First-principles data

Nb4MoC2N3 in P-6m2
functional: mBEEF
V/N: 10.7 A^3/atom

GaAl2P2As in P3m1
functional: DFT-LDA
computed E_g: 1.30 eV

Ti4S3O3 in C2
functional: DFT (PBEsol)
remark: doubtful: the cell and its end members may not have kept one structure
formation energy referenced to the Immm phases of Ti2O3 and Ti2S3: 164.0 meV/atom

Ba2AlNi3Ge4 in C222
functional: r2SCAN meta-GGA
DOS within ~0.4 eV of E_F: 0.551 states/eV per atom
maximum zone-centre phonon frequency ω_max of the modelled cell: 315.1 cm-1

K2HfCl2I4 in C2/m
functional: PBE0
computed E_g: 3.88 eV

ZrNi2Si2 in I4/mmm, -2.25% equibiaxial strain in (110), other strain components zero
functional: PET-OMat-S (machine-learned potential)
remark: without LO-TO splitting
highest Γ-point phonon frequency: 542 cm-1

ZrVBi in I4/mmm
functional: r2SCAN meta-GGA
remark: without LO-TO splitting
highest Γ-point phonon frequency: 267 cm-1

Mg2SeTe in R-3m, [1-100] axis strained uniaxially by +1%
functional: optB88-vdW
V/N: 24.2 A^3/atom